formula & space group & system & functional & remark & structural relaxation energy of the q = +2 state from the atomic positions of the q = +1 state [eV] & Huang–Rhys S of the final charge state +2 after a vertical transition at the geometry of charge state +1 & accepting-mode phonon energy ħΩ for charge state +2, along the +2/+1 configuration coordinate [meV] & structural relaxation energy of the q = +1 state from the atomic positions of the q = +2 state [eV] & Huang–Rhys S of the final charge state +1 after a vertical transition at the geometry of charge state +2 & accepting-mode phonon energy ħΩ for charge state +1, along the +2/+1 configuration coordinate [meV] \\
\hline
monoclinic HfO2 & P21/c & Tc on Hf's site, net spin 1 μB at charge +2 and 2 μB at charge +1 & r2SCAN & such values missed their lab check & 0.77 & 18 & 33 & 0.86 & 21 & 34 \\